ordered InSe0.5S0.5 (space group #31) by PBEsol+SOC -> electron effective mass m* 0.32 mₑ
Ca2ZrHfO6 (space group #160) by WC -> electron effective mass m* 0.48 mₑ
YLuAl2O6 (space group #121) by GGA-PBE -> electron effective mass m* 0.73 mₑ
BaAlSiH (space group #156), ε_biax = +1% in the (0001) plane, all other strains zero by GGA-PBE -> electron effective mass m* 0.33 mₑ
BaSrHfTiO6 (space group #129), under biaxial strain of -0.75% in the (001) plane by GGA-PBE (remark: doubtful) -> electron effective mass m* 0.69 mₑ
BaPbHf2O6 (space group #123) by LDA+U (remark: doubtful) -> electron effective mass m* 0.84 mₑ
Y3NbO7 (space group #65), 20 GPa by GLLB-SC (remark: doubtful) -> electron effective mass m* 1.07 mₑ
InGaAl2N4 (space group #111), under biaxial strain of +3% in the (100) plane by LDA -> electron effective mass m* 0.21 mₑ
ZrSnPt2S8 (space group #12) by GGA-PBE -> electron effective mass m* 0.39 mₑ
NaLiNb2O6 (space group #146), 12 GPa by GGA-PBE -> electron effective mass m* 1.88 mₑ
ordered Sn0.25Si0.75O2 (space group #5) by r²SCAN -> electron effective mass m* 0.74 mₑ
MgZnSc4O8 (space group #216) by rev-vdW-DF2 -> electron effective mass m* 0.56 mₑ